Calculated properties

compound	symmetry	case	theory	remark	result
orthorhombic Ni3Sb	Pmmn	with b the longer of the a and b axes	r2SCAN	not checked against measurements	ballistic conductance per area (across the (111) plane) 0.896 ×10¹⁵ S/m²; ballistic conductance per area (mean over all planes) 0.871 ×10¹⁵ S/m²
Ta5As4	I4/m	r2SCAN structure	PBEsol	-	ballistic conductance per area (across the (001) plane) 0.332 ×10¹⁵ S/m²; ballistic conductance per area (across the (100) plane) 0.217 ×10¹⁵ S/m²; ballistic conductance per area (across the (110) plane) 0.215 ×10¹⁵ S/m²; ballistic conductance per area (across the (101) plane) 0.322 ×10¹⁵ S/m²; ballistic conductance per area (across the (111) plane) 0.313 ×10¹⁵ S/m²
hexagonal GaZnLa	P63/mmc	relaxed using the r2SCAN functional	LAK	-	ballistic conductance per area (across the (0001) plane) 0.179 ×10¹⁵ S/m²; ballistic conductance per area (across the (10-10) plane) 0.239 ×10¹⁵ S/m²; ballistic conductance per area (across the (11-20) plane) 0.248 ×10¹⁵ S/m²; ballistic conductance per area (across the (10-11) plane) 0.244 ×10¹⁵ S/m²
cubic SnPdMgLi	F-43m	relaxed using the r2SCAN functional	LAK	-	ballistic conductance per area (across the (001) plane) 0.606 ×10¹⁵ S/m²; ballistic conductance per area (across the (110) plane) 0.611 ×10¹⁵ S/m²; ballistic conductance per area (across the (111) plane) 0.641 ×10¹⁵ S/m²
ε1-Cu3Ge	Pmmn	with the a axis shorter than b	HSE06	not checked against measurements	ballistic conductance per area (across the (001) plane) 0.722 ×10¹⁵ S/m²; ballistic conductance per area (across the (100) plane) 0.800 ×10¹⁵ S/m²; ballistic conductance per area (across the (010) plane) 0.807 ×10¹⁵ S/m²; ballistic conductance per area (across the (110) plane) 0.833 ×10¹⁵ S/m²; ballistic conductance per area (across the (101) plane) 0.803 ×10¹⁵ S/m²; ballistic conductance per area (across the (011) plane) 0.753 ×10¹⁵ S/m²
orthorhombic Sr2LiGe3	Fmmm	r2SCAN-optimized geometry with lattice parameters a < b < c	r2SCAN	-	ballistic conductance per area (across the (001) plane) 0.0709 ×10¹⁵ S/m²; ballistic conductance per area (across the (100) plane) 0.109 ×10¹⁵ S/m²; ballistic conductance per area (across the (010) plane) 0.0540 ×10¹⁵ S/m²; ballistic conductance per area (across the (110) plane) 0.0871 ×10¹⁵ S/m²; ballistic conductance per area (across the (101) plane) 0.101 ×10¹⁵ S/m²; ballistic conductance per area (across the (011) plane) 0.0674 ×10¹⁵ S/m²
cubic Cu4MgY	F-43m	-	RPBE	not checked against measurements	ballistic conductance per area (across the (001) plane) 0.520 ×10¹⁵ S/m²; ballistic conductance per area (across the (110) plane) 0.576 ×10¹⁵ S/m²; ballistic conductance per area (across the (111) plane) 0.579 ×10¹⁵ S/m²; ballistic conductance per area (mean over all planes) 0.561 ×10¹⁵ S/m²
orthorhombic BiCu	Pmma	structure optimized with r2SCAN, axes chosen so that c > a > b	LAK	without dispersion, so weakly bound layers or chains may lie too far apart	ballistic conductance per area (across the (111) plane) 0.430 ×10¹⁵ S/m²